Crystal; Symmetry; System; Method; Remark; Result
TaZr4N4(001) slab; No. 87; 9.2 Å thin film; DFT-PBEsol; -; calculated bandgap energy 0.00 eV
Ra2TeF2; I4/mmm; Sb substituting for Te, 1 in 5; DFT (r2SCAN); doubtful: the cell's symmetry or starting geometry may have kept it from a lower structure; avg. dopant–NN distance (20 neighbors) 4.133 Å
ordered Cd0.5Zn0.5S; -; thin film exposing the (110) face, thickness ≈ 10 Å, indexed as {21-30} in the underlying hexagonal cell, Se substituted for the outermost S; DFT-PBEsol; -; conduction band minimum below the vacuum level 4.23 eV
CrTaC2; P4/mmm; (110) surface, 6.5 Å film; r2SCAN+SOC; doubtful: it includes the strain energy of another functional's geometry; surface energy σ 1.80 J m-2
La6GaSn2; P-62m; (10-10) surface, 7.1 Å film; DFT (r2SCAN); -; surface energy σ 0.91 J m-2
Sn2AuPtSr; -; thin film exposing the (100) face, slab thickness of about 9 Å, surface indexed in the ordered cell; WC; doubtful; mean density of states in a window of roughly ±0.2 eV centred on EF 0.514 states/eV per atom
Ca2AsH(100) slab; No. 129; 8.7 Å thin film; hybrid DFT (HSE06); -; "film thickness measured between the outermost atomic centers 7.574 Å; smallest interatomic separation 2.212 Å"
CaHOAt; No. 12; Se substitutional on At (SeAt), 1 of 8 replaced; DFT-PBEsol; -; "calculated largest spacing between adjacent energy levels near the Fermi level 2.327 eV; calculated energy gap between occupied and unoccupied states 0.000 eV"
In2Bi2Sb2Te9; -; Sn substitutional on Bi (SnBi) in a sheet, 1 of 4 replaced; hybrid DFT (HSE06); -; vacuum work function 5.06 eV
SnAu2Ba2(100) slab; No. 71; 9.5 Å thin film; vdW-DF3-opt2; doubtful: it includes the strain energy of another functional's geometry; surface energy σ 0.69 J m-2
GaFe2Mn(110) slab; No. 225; 4.0 Å thin film; hybrid DFT (HSE06); "not the ground state; doubtful: it includes the strain energy of another functional's geometry"; surface energy σ 1.57 J m-2
MoVSi(10-10) slab; No. 189; 5.7 Å thin film; hybrid DFT (HSE06); doubtful: it includes the strain energy of another functional's geometry; surface energy σ 2.72 J m-2